DFT results

## TaW3 (No. 129)
DFT-PBEsol results
density of states within about 0.2 eV of the Fermi level: 0.325 states/eV per atom
shear modulus (Hill average): 136.2 GPa
Young's modulus (Hill average): 353.8 GPa
elastic constant C11: 501.0 GPa
elastic constant C12: 185.5 GPa
elastic constant C13: 196.2 GPa

## Hf2GaN (P63/mmc), +1% uniaxial strain along [1-100]
DFT-PBEsol results
density of states within about 0.2 eV of the Fermi level: 0.296 states/eV per atom
energy relative to the unstrained cell: 1.182 meV/atom
uniaxial stress, positive in tension: 2.523 GPa

## BaMg2In2 (No. 139)
rSCAN results
density of states within about 0.2 eV of the Fermi level: 0.485 states/eV per atom

## Au3Ag4 (No. 71), uniaxially strained by +2.4% along [010]
DFT (LDA) results
density of states within about 0.2 eV of the Fermi level: 0.247 states/eV per atom

## Ir2Cu2Ni (No. 166), at the lattice parameters of Ir2Cu2Pd
hybrid DFT (HSE06) results
density of states within about 0.2 eV of the Fermi level: 0.486 states/eV per atom
spin polarisation near the Fermi level: 4.18 %
largest spin moment on one atom: 1.157 μB

## TiCoCuGa (No. 216), at 4 GPa
DFT (r2SCAN) results
density of states within about 0.2 eV of the Fermi level: 0.864 states/eV per atom
mean Fermi velocity: 2.552 10⁵ m/s

## CoPtGe2Si2 (No. 166), at the lattice parameters of CoNiGe2Si2
rev-vdW-DF2 results
density of states within about 0.2 eV of the Fermi level: 0.199 states/eV per atom

## Pt4BP (P4/mmm)
HSEsol results
density of states within about 0.2 eV of the Fermi level: 0.197 states/eV per atom